First-principles data

At the rev-vdW-DF2 level, CH3C adsorbed on the Ir(100) surface shows a net QTAIM charge on the adsorbate of -0.32 e, a ΔΦ_ads at an area of 1.19 nm² per adsorbate of -0.37 eV and a harmonic ν_max of the adsorbate of 2989 cm⁻¹.